| formula | system | theory | remark | result |
|---|---|---|---|---|
| CH3C(N)NCH2O* + O* -> CH3C(N)NCHO* + OH* on Cu (111) | - | r²SCAN+rVV10//rev-vdW-DF2 | not checked against measurements | ΔrE for separately adsorbed species -0.89 eV |
| amorphous ternary oxide containing indium and zinc in a mole ratio of 5 to 1 | Zn atom (bonded to 4 O; 2.74 Å from the defect) at an O vacancy holding two H (charge +2; as one H on metal and a hydroxyl; the missing O was bonded to 2 In and 1 Zn; nearest metals Zn at 1.9 Å, In at 2.3 Å, In at 2.5 Å, Zn at 2.7 Å and In at 3.4 Å) | LAK on r²SCAN geometries | such values missed their lab check; a learned potential made the glass | QCC C_Q for Zn-67 17.4 MHz |